First-principles data

When rocksalt-structured MgO ((111)-oriented single-domain R$\bar{3}$m film, misfit strain u$_m$ = -1%, pseudocubic axes ordered a ≤ b ≤ c, 0 K, fixed-strain boundary conditions) is calculated with LDA (remark: not checked against measurements; r2SCAN+rVV10 misses the rise in permittivity seen in real (Be,Mg)O films), the out-of-plane dielectric constant between fields of ±1 MV/cm is 9.00, the out-of-plane induced polarization at 1 MV/cm is 0.71 μC cm⁻² and the capacitive energy density at 1 MV/cm (E ⊥ film plane) is 0.35 J/cm³.
We ran ωB97X-D3(BJ) on gaseous ZnCl(iPr-amd)⁺ (doublet, cation of: chloro(N,N'-diisopropylacetamidinato)zinc) and found that its Zn Hirshfeld charge is 0.57 e, its Cl Hirshfeld charge is -0.26 e, its Hirshfeld charge on the N,N'-diisopropylacetamidinato ligand is 0.69 e, its Hirshfeld atomic spin population of zinc is 0.01, its Hirshfeld atomic spin population of chlorine is 0.00 and its Hirshfeld spin population on the N,N'-diisopropylacetamidinato ligand is 0.99.
We ran ωB97M-V without VV10//ωB97X-D3(BJ) on gaseous MoCl4(PMe3) (name: tetrachloro(trimethylphosphine)molybdenum) (remark: not checked against measurements) and found that its isotropic static electronic polarizability is 24.6 Å3.
When the gas-phase reaction Pt(MeCp)Me3 + H2O → PtMe3(OH) + MeCpH is calculated with CCSD(T)//PBE0-D3(BJ) (remark: not checked against measurements; the saddle lies below the separated products; the barrier from the reactants' complex may be much higher), the one-step enthalpic barrier at 298 K, measured from the isolated reactants is 101.1 kJ mol⁻¹.
When TiO$_2$:Al (rutile, 2 Al_Ti + 1 V_O in 8 f.u.) (lowest-energy config. found, fully strained (101) epi film on SnO$_2$, SG P1, ideal rutile a, b, c axes) is calculated with LDA (remark: not checked against measurements), the cell length a is 4.692 angstrom, the b is 4.725 angstrom, the c-axis length is 2.891 angstrom, the V$_{cell}$/Z is 31.94 Å3 and the maximum deviation from 90° of the angles between lattice vectors is 4.1 °.
We ran scalar-relativistic r²SCAN on the isolated neutral Fe–Co diatomic system (lowest-energy state found, μ > 0 for Co(δ+) polarity) and found that its permanent dipole moment (PDM) at R = 2 Å is -0.62 D.
We ran r²SCAN+rVV10 on RuO4 adsorbed on a full inhibitor layer of butanethiol (bound by BuSH → C4H9S* + ½ H2; 5.6 per nm²) on TiN (100), bare (A = 1.78 nm² per cell) (remark: not checked against measurements; the reference layer relaxed to a lower form) and found that its E$_{ads}$ of the molecule (negative = bound) is -0.60 eV.
We ran RPBE//rev-vdW-DF2 on AlHCl* → AlCl* + H* on Al/Ir-terminated IrAl(110) (remark: this method puts whole depositions too far uphill; a bond is so stretched that an adsorbate may be little more than its pieces) and found that its energy change of the surface reaction, each species adsorbed on its own is -0.13 eV.
We ran harmonic transition-state theory on RPBE//rev-vdW-DF2 on the reaction AlH(CH3)2Br* → Al(CH3)2Br* + H* on Al-terminated Al3Ta(110) and found that its log10 of the rate constant of the forward reaction in s⁻¹ at 200 °C is 4.6, its log10 of the rate constant of the forward reaction in s⁻¹ at 300 °C is 5.8, its log10 of the rate constant of the forward reaction in s⁻¹ at 400 °C is 6.7 and its log10 of the reverse rate constant in s⁻¹ at 300 °C, per site at unit coverages is 8.9.
We ran PBEsol + Boltzmann transport on niobium monosulfide (space group P$\bar{6}$m2) (remark: the same calculation in r2SCAN missed its lab check) and found that its ρ$_{ph}$ along the a axis at 295 K is 19.9 μΩ-cm, its ρ$_{ph}$ along the c axis at 295 K is 11.1 μΩ-cm and its direction-averaged phonon-limited resistivity at 295 K is 15.8 μΩ-cm.
When SiH$_3$(NiPr$_2$) on the monoclinic HfO$_2$($\bar{1}$11) facet, hydroxylated with 2.3 terminal and 2.3 bridging OH per nm² and carrying 2.3 H$_2$O per nm² (non-dissociative adsorption, θ = 0.76 nm⁻²) is calculated with r²SCAN+rVV10, the surface deformation energy is 0.06 eV, the E$_{def}$(adsorbate) is 0.05 eV, the interaction energy of adsorbate and substrate frozen in their adsorbed geometries is -0.91 eV and the nonlocal correlation contribution to the adsorption energy (dispersion) is -0.45 eV.
When a surface Ru atom (bonded to H, 6 Al and 4 Ru; level with the adsorbate-free surface's top heavy atom; one of 2 alike) beside reacted B2H6 (split into B2H4 (on Ru) and 2 × H (on Ru)) on clean RuAl(110) slab (adsorbed at a surface density of 1.00 × 10¹⁴ per cm²) is calculated with r²SCAN+rVV10 (remark: other products may be lower), the ruthenium–hydrogen bond length is 1.81 angstrom, the d$_{min}$(Ru–Al) is 2.56 angstrom, the largest bonded Ru–Al distance is 2.62 angstrom, the smallest bonded Ru–Ru distance is 2.91 angstrom and the longest Ru–Ru bond length is 3.05 angstrom.
We ran RPBE//rev-vdW-DF2 on CH$_3$C(CH$_3$)OH(a) → CH$_3$C(CH$_3$)O(a) + H(a) on the W(110) facet (remark: not checked against measurements) and found that its energy change of the surface reaction, each species adsorbed on its own is -1.24 eV.
We ran optB88-vdW//rev-vdW-DF2 on the reaction 7 Al(CH3CH(CH2)CH3)3(g) + TiF4(g) → Al3Ti(s) + 4 Al(CH3CH(CH2)CH3)2F(g) + 13 CH3C(CH2)CH3(g) + 13/2 H2(g) (remark: this method missed its lab check, putting depositions too far uphill) and found that its ΔE$_{el}$ for the reaction is 7.97 eV, its ΔG$_{rxn}$ (200 °C, each gas at 1 bar) is -4.97 eV, its ΔG$_{rxn}$ (300 °C, each gas at 1 bar) is -7.28 eV and its ΔG$_{rxn}$ (400 °C, each gas at 1 bar) is -9.59 eV.
When P on Si's site next to interstitial H in α-quartz SiO2 (space group P3221) (charge +1, spin 1/2, about C1 symmetry, nucleus: O with 2 Si at 1.61 to 1.63 Å, 2.85 Å from the atom with the most spin) is calculated with PBEsol on HSE06 geometries (remark: this charge is never the stable one), the isotropic ¹⁷O HFCC is -5.30 MHz, the A$_{dip}$(¹⁷O) (A∥ = A$_{iso}$ + 2A_dip) is -2.26 MHz, the ¹⁷O NQCC is -4.88 MHz and the net unpaired spin inside the atomic Voronoi polyhedron is 0.020 electrons.
We ran harmonic transition-state theory on RPBE//rev-vdW-DF2 on CH$_2$CH(O)CHC(a) → CHCH(O)CHC(a) + H(a) on the Ir(111) facet and found that its log10 of the rate constant of the forward reaction in s⁻¹ at 200 °C is 5.4, its log10 of the rate constant of the forward reaction in s⁻¹ at 300 °C is 6.8, its log10 of the rate constant of the forward reaction in s⁻¹ at 400 °C is 7.8 and its log10 of the reverse rate constant in s⁻¹ at 300 °C, per site at unit coverages is 9.4.